First-principles data

| crystal | space group | method | splitting of the top two valence bands [eV] |
|---|---|---|---|
| KCuTiS3 | P21/m | DFT-r2SCAN | 0.25 |
| AuBiK$_{2}$Cl$_{6}$ | P1, #1 | r2SCAN+rVV10 | 0.30 |
| TiAgCsCl$_{6}$ | P312, #149 | r2SCAN+rVV10 | 0.00 |
| Cs$_{2}$PdSe$_{2}$O$_{6}$ | C2/m, #12 | DFT-r2SCAN | 0.18 |
| Li6Ti2O7 | P-1 | DFT-r2SCAN | 0.01 |
| Nb$_{4}$SrO$_{11}$ | P6$_{3}$22, #182 | DFT-r2SCAN | 0.00 |
| Al$_{2}$TiO$_{5}$ (aluminum titanate) | Cmc2$_{1}$, #36 | DFT-r2SCAN | 0.00 |
| Na3Li3CdCl8 | R-3m | DFT-r2SCAN | 0.00 |
| SrGa2O4 | Ama2 | DFT-r2SCAN | 0.19 |
| ZrCsPS$_{5}$ | P$\bar{1}$, #2 | r2SCAN+rVV10 | 0.04 |
| DyTbK$_{2}$Te$_{4}$ | P2/m, #10 | r2SCAN+rVV10 | 0.00 |
| AgTbCeS$_{4}$ | Imma, #74 | r2SCAN+rVV10 | 0.00 |